{"compound": "PtSiZr", "space_group": "F-43m", "method": "GGA-PBEsol", "computed Eg (direct) [eV]": 1.871}
{"compound": "CdZn7Te8", "space_group": "P3m1", "method": "r²SCAN0", "computed Eg (direct) [eV]": 2.899}
{"compound": "ordered Cs0.5Rb0.5GeF3", "space_group": "Pm", "method": "N12", "computed Eg (direct) [eV]": 3.953}
{"compound": "Al4AsNP2", "space_group": "R3m", "system": "constrained to the Ga4NP2As lattice", "method": "HSE", "computed Eg (direct) [eV]": 0.503}
{"compound": "ordered Mg0.4Cd0.4Hg0.2Te", "space_group": "R3m", "system": "biaxial ε∥ = -3.6%, (0001) plane", "method": "HSEsol+SOC", "computed Eg (direct) [eV]": 1.035, "energy difference ΔE with respect to the unstrained lattice [meV per atom]": 21.08, "mean in-plane stress (negative in compression) [GPa]": -2.855}
{"compound": "HgTl2PbBr4", "space_group": "C2/m", "system": "-0.75% biaxial strain in the (010) plane", "method": "HSE", "computed Eg (direct) [eV]": 2.914}
{"compound": "S2SeSn7Te4", "space_group": "R3m", "method": "HSE", "computed Eg (direct) [eV]": 0.391}
{"compound": "AgAlSe4Si", "space_group": "I-4", "system": "+2% strain applied along the [001] axis", "method": "HSE", "computed Eg (direct) [eV]": 3.217}